r2SCAN+rVV10 gives the (0001) surface of Y4AlN3 (P63/mmc) a surface energy σ of 1.8 J/m2.
r2SCAN predicts that a (111) slab of CdPd4Si2 (P42/mnm, tetragonal) has a surface energy σ of 1.2 J/m2.
r2SCAN+rVV10 gives a (121) slab of CdGe2P4Zn (I-4, tetragonal) a surface energy σ of 1.0 J/m2.
r2SCAN predicts that a (11-1) slab of CaHg3Mg8S12 (P1, triclinic) has a surface energy σ of 0.5 J/m2.